Calculated properties

compound	symmetry	functional	result
RbNaSiF6	F-43m	PBEsol, quasi-harmonic to first order	mean linear thermal expansion at 300 K by PBEsol 33.5 10⁻⁶/K; mean Grüneisen parameter at 300 K by PBEsol 1.40
scheelite-type barium tungsten oxide	-	an optimally tuned hybrid with spin-orbit coupling	calculated band gap 7.36 eV